First-principles data

We ran HSE06+SOC on electrons in the conduction band of orthorhombic AgMgVO4 [#62] and found that its peak thermoelectric power factor per relaxation time at 300 K for a thermopower magnitude of 100 μV/K or more is 4.1 ×10¹⁰ W/(m K² s).

When holes in the valence band of stannite-type CuZn2InS4 is calculated with r2SCAN+SOC (remark: The undoped crystal's own electrons and holes change the coefficient by 10 μV/K or more up to 10¹⁸ per cm³ at 900 K, and the second set's often at heavier doping and lower temperature too. Those values hang on the gap, and on giving electrons and holes the same relaxation time. r2SCAN usually makes a gap too narrow. HSE06 gives these bands a gap of 2.04 eV), the peak thermoelectric power factor per relaxation time at 300 K is 19 ×10¹⁰ W/(m K² s), the peak thermoelectric power factor per relaxation time at 600 K is 46 ×10¹⁰ W/(m K² s) and the peak thermoelectric power factor per relaxation time at 900 K is 58 ×10¹⁰ W/(m K² s).

When electrons in the conduction band of orthorhombic cobalt phosphoselenide [#61] is calculated with HSE06+SOC, the peak thermoelectric power factor per relaxation time at 300 K for a thermopower magnitude of 100 μV/K or more is 5.6 ×10¹⁰ W/(m K² s).

We ran HSE06 on electrons in the conduction band of rhombohedral RbDyS2 [#166] and found that its peak thermoelectric power factor per relaxation time at 300 K is 12 ×10¹⁰ W/(m K² s), its peak thermoelectric power factor per relaxation time at 600 K is 33 ×10¹⁰ W/(m K² s) and its peak thermoelectric power factor per relaxation time at 900 K is 59 ×10¹⁰ W/(m K² s).